First-principles data

r²SCAN gives ZrRhSn in P-62m a volume of 19 Å³/atom.
r²SCAN gives Mo2Co3Ir3 in No. 38 a mean Bader basin volume (Mo) of 12.4 Å³, a mean Bader basin volume (Co) of 10.9 Å³ and a mean Bader basin volume (Ir) of 16.0 Å³.
r²SCAN predicts that Ta2Cr3Cu in No. 194 has a net spin moment (with spin-orbit coupling) of 0.27 μB per formula unit.
r²SCAN+rVV10 predicts that Ba3Ta2S8 in No. 166 has an electron effective mass of 1.20 m_e.
r²SCAN predicts that V4Co5 in No. 139 has a mean Bader basin volume (V) of 10.6 Å³ and a mean Bader basin volume (Co) of 12.4 Å³.
r²SCAN+rVV10 shifted to the HSE06 gap gives Sr3AlSb3 in Cmce a theoretical onset above band gap of 0.45 eV, an onset of direct absorption at 10 per μm of 1.99 eV, a direct absorption at 589 nm of 12 per μm and an efficiency of an ideal solar cell 0.5 μm thick by direct absorption of 21.9 %.
r²SCAN gives CuPH2Se4 in No. 1 a field gradient Vzz (Cu) of -1.13 ×10²¹ V/m², a field gradient's asymmetry (Cu) of 0.57, a quadrupole coupling size (Cu) of 6.00 MHz, a highest NQR line (Cu) of 3.16 MHz, a field gradient Vzz (P) of -3.53 ×10²¹ V/m² and a field gradient's asymmetry (P) of 0.80.
r²SCAN gives SrCaPt2 in No. 187 a states at the Fermi level of 0.31 per eV per atom.
r²SCAN gives MoGa2 in Cmcm a reflectance (450 nm) of 48 %, a reflectance (550 nm) of 44 %, a reflectance (633 nm) of 43 % and a reflectance (650 nm) of 42 %.
r²SCAN+rVV10 gives Ra2SrSe3 in P-3m1 a distance to the next valence band of 0.00 eV.
r²SCAN+rVV10 gives Cs3KAu2H6 in No. 164 a distance to the next valence band of 0.35 eV.
r²SCAN predicts that ScFe2BC in No. 63 has a volume of 11 Å³/atom.
r²SCAN shifted to the HSE06 gap predicts that Ba3SrY2Sb2O12 in No. 146 has an onset of direct absorption at 1 per μm of 6.21 eV, a theoretical onset above band gap of 0.49 eV, an onset of direct absorption at 10 per μm of 6.67 eV, a direct absorption at 589 nm of 0.00 per μm and an efficiency of an ideal solar cell 0.5 μm thick by direct absorption of 0.0 %.
r²SCAN+U shifted to the HSE06 gap predicts that AlMoO3 in P21/m has an onset of direct absorption at 1 per μm of 3.46 eV, a theoretical onset above band gap of 0.42 eV, an onset of direct absorption at 10 per μm of 3.84 eV, a direct absorption at 589 nm of 0.00 per μm and an efficiency of an ideal solar cell 0.5 μm thick by direct absorption of 1.8 %.
r²SCAN predicts that Y2Hf2Sn2N in I4/mmm has a permittivity at 633 nm (ε1) of 4.6 and a permittivity at 633 nm (ε2) of 16.
r²SCAN+rVV10 gives Y6GeTe2Se3 in No. 12 an interband ε2 (3 eV) of 5.7 and an interband ε2 (5 eV) of 8.2.
r²SCAN gives ScTi2B6 in No. 191 a formation energy of -1.0 eV/atom.
r²SCAN predicts that CuSnO(AsO4) in No. 15 has a resistivity times mean free path along worst axis of 491 ×10⁻¹⁶ Ω m².
r²SCAN gives Y2RhGeSi in C2/m a mean interband ε2 from 800 to 2500 nm of 27.
r²SCAN+U gives SrAgCrF6 in No. 14 a field gradient Vzz (Ag) of -6.13 ×10²¹ V/m², a field gradient's asymmetry (Ag) of 0.72, a field gradient Vzz (Sr) of 5.30 ×10²¹ V/m², a field gradient's asymmetry (Sr) of 0.34, a quadrupole coupling size (Sr) of 39.1 MHz and a highest NQR line (Sr) of 6.45 MHz.
r²SCAN gives Mg2Ag4ZnGa2 in C2/m an elastic constant (C11) of 112 GPa, an elastic constant (C12) of 76.8 GPa, an elastic constant (C13) of 48.3 GPa, an elastic constant (C22) of 86.3 GPa, an elastic constant (C23) of 54.7 GPa and an elastic constant (C33) of 150 GPa.
r²SCAN predicts that Na3PtIn3O8 in No. 166 has an energy above hull of 1 meV/atom, a cohesive energy of 4.25 eV/atom, a density of 6.30 g/cm³ and a formation energy with spin-orbit coupling of -1.668 eV/atom.
r²SCAN+rVV10 gives Sr2PdBr in No. 11 a reflectance (450 nm) of 24 %, a reflectance (550 nm) of 27 %, a reflectance (633 nm) of 37 % and a reflectance (650 nm) of 39 %.
r²SCAN+rVV10 gives NbW2MoS8 in No. 25 a mean Bader charge (Nb) of 1.70 e, a mean Bader charge (W) of 1.47 e, a mean Bader charge (Mo) of 1.31 e and a mean Bader charge (S) of -0.74 e.